TiNbCo4 in F-43m, neutral niobium-on-titanium antisite defect, 24-atom supercell, referenced to the pure elements; PBEsol; formation energy: 0.47 eV
LaSb2 in Cmce; r2SCAN (remark: doubtful); electronic DOS in a window of about ±0.4 eV centered on the Fermi energy: 0.391 states/eV per atom
KCl, (001)-oriented film, approximately 12 Å thick, with Tl on the outermost K sites; PBEsol; average nearest-neighbor distance ⟨dNN⟩: 3.042 Å; thickness between the outermost atoms: 9.373 Å; distance from a substituted site to the nearest host atom in the film: 3.086 Å
In2GaAl3Sb5As in Cm; r2SCAN; mass density: 4.899 g/cm^3; average nearest-neighbor distance ⟨dNN⟩: 2.630 Å; unit-cell parameter a: 14.54 Å; lattice constant b: 4.403 Å; lattice constant c: 12.45 Å; cell angle beta (conventional cell): 115.2 degrees
antifluorite Na2Se(110) surface, 14.5 Å thick; HSE06@PBE; calculated lowest direct bandgap: 2.858 eV
Be12Pt in I4/mmm, neutral beryllium vacancy defect (site 1 of 3), supercell size: 52 atoms; r2SCAN; electronic DOS in a window of about ±0.4 eV centered on the Fermi energy: 0.137 states/eV per atom
TaRuCoAl in P4mm, nickel substituting for ruthenium, site fraction 1/8; PET-OMat-S (machine-learned potential); energy of substitution: 0.86 eV
Mg3La3TlGa2 in P3, neutral gallium vacancy defect (next to 3 La and 6 Mg), 27-atom supercell, referenced to the pure elements; LDA (remark: doubtful: it includes the strain energy of another functional's geometry); formation energy: 2.11 eV
Sn3CGe2 in P3m1; PET-MAD-S 1.6 (machine-learned potential); ΔHf: 0.48 eV/atom
InGaSeTe in P3m1, 2D sheet, 1-layer slab; r2SCAN (remark: doubtful: it includes the strain energy of another functional's geometry); ΔHf: -0.55 eV/atom
HgZn2SeTe2 in P3m1, neutral tellurium vacancy defect (next to 3 Hg and 1 Zn), 24-atom supercell, referenced to the pure elements; PBEsol; formation energy: 1.20 eV
Hf4ZrS10 in C2/m; LDA (remark: doubtful: it includes the strain energy of another functional's geometry); ΔHf: -1.81 eV/atom
Mg3Hg3SeS5 in Cm; PET-OMat-S (machine-learned potential); polycrystalline shear modulus in the Voigt-Reuss-Hill approximation: 17.08 GPa; polycrystalline Young's modulus (Hill): 46.03 GPa; largest normal-mode wavenumber at the simulation cell's Brillouin-zone center: 321.1 cm⁻¹; energy of mixing ΔE_mix (reference states: MgHgS2 and MgHgSe2, both in space group R3m): 7.623 meV/atom
cotunnite (PbCl2), (010) facet, 6.7 Å thick; WC; CBM depth below vacuum: 4.65 eV
B4SbP3 in P-43m, neutral phosphorus-on-boron antisite defect, 32-atom supercell, referenced to the pure elements; PBE+D3 (remark: doubtful: it includes the strain energy of another functional's geometry); formation energy: 2.59 eV
SnPtS4 in P2/m, 2D sheet, 1-layer slab; PBE+D3(BJ); cleaving energy: 0.42 J/m2